crystal & symmetry & case & method & remark & result \\
\hline
VW4Ge3 & I4/mcm & +1.5% biaxial strain in the (001) plane & AM05 & doubtful: the average over energy may be far from the value at the Fermi level itself, and can even change the other way & DOS within ~0.4 eV of E_F 0.545 states/eV per atom \\
MgSb2 & #64 & - & TM & - & atomic volume 27.4 A^3/atom \\
SrMnTeO6 & P312 & - & DFT (r2SCAN) & - & magnetic moment per atom 0.33 μ_B/atom \\
Ca5Ga2N4 & #64 & - & DFT (r2SCAN) & - & atomic volume 17.5 A^3/atom \\
Mn2AlPt & #123 & - & DFT (PBEsol) & not the ground state & DOS within ~0.2 eV of E_F 0.787 states/eV per atom; mean Fermi velocity ⟨v_F⟩ 3.455 10⁵ m/s; degree of spin polarisation around E_F -0.02 %; G_Hill 83.41 GPa; E_Hill 217.0 GPa; c11 234.5 GPa \\
C10H12N4O5Te & #1 & - & HISS & - & computed band-gap energy 4.16 eV \\
Mo2RhNi & #123 & - & DFT (r2SCAN) & - & DOS within ~0.2 eV of E_F 0.846 states/eV per atom; mean Fermi velocity ⟨v_F⟩ 4.046 10⁵ m/s; G_Hill 128.8 GPa; E_Hill 333.5 GPa; c11 516.4 GPa; c12 104.2 GPa \\
Cu2CdSnS2Se2 & #5 & - & PET-MAD-S 1.6 (machine-learned potential) & - & G_Hill 21.37 GPa; E_Hill 57.49 GPa; maximum phonon frequency at Γ (simulation cell) 315.1 cm^-1; ΔE vs. Fmm2 order 1.865 meV/atom; VRH Poisson's ratio 0.345; longitudinal wave velocity of the polycrystalline aggregate 4.140 km s⁻¹ \\